First-principles data

Crystal, Space group, Case, Theory, Remark, Result
Cu5Fe4, I4/mmm, -, rVV10, doubtful: it includes the strain energy of another functional's geometry, formation energy from the elements 0.16 eV atom⁻¹
AlGa5PSb5, P3m1, -, GGA-PBEsol, -, bulk modulus B0 55 GPa
Al2GaHf, I4/mmm, -, HSE06, -, computed band gap 0.00 eV
GaLaSe2, Pmc21, -, PET-OMat-S (machine-learned potential), -, mean atomic volume 25.3 Å³ per atom
half-Heusler HfIrSb, F-43m, -, AK13, -, average electron effective mass 0.19 m_0
N3Ti2Y, P-3m1, -, HISS, -, lowest ω_opt(Γ) (< 0 if imaginary) 158.4 cm^-1
chalcopyrite ZnSiP2, I-42d, -, MACE-MPA-0+D3(BJ) (machine-learned potential), -, mean atomic volume 19.0 Å³ per atom
Ag5Sn, R32, -, PET-MAD-S 1.6 (machine-learned potential), -, bulk modulus B0 85 GPa
Al4NAs2P, R3m, -, HSE12s, -, computed band gap 0.44 eV
BNi6Si2, P-62m, -, HSE06, doubtful: it includes the strain energy of another functional's geometry, formation energy from the elements -0.48 eV atom⁻¹
TeSe2, C2/m, +1% uniaxial strain along [001], rVV10, without LO-TO splitting, maximum zone-center phonon frequency (no LO-TO splitting) 172 cm^-1
yttrium sulfide fluoride, Pnma, -, GGA-PBEsol, -, max. Γ phonon freq. (computed cell) 444.4 cm^-1
C2GeW4Zn, P-6m2, -, PET-OMAD-S (machine-learned potential), -, bulk modulus B0 207 GPa
B2BaMgO5, C2, "+1% equibiaxial strain in (100), other strain components zero", GGA-PBEsol, -, lowest ω_opt(Γ) (< 0 if imaginary) 97.61 cm^-1
CsRbPb2STe2, Cm, -, r²SCAN, -, formation energy from the elements -0.85 eV atom⁻¹
LaO9Sr3Y3, R3, -, MACE-MPA-0+D3(BJ) (machine-learned potential), -, lowest ω_opt(Γ) (< 0 if imaginary) 65.84 cm^-1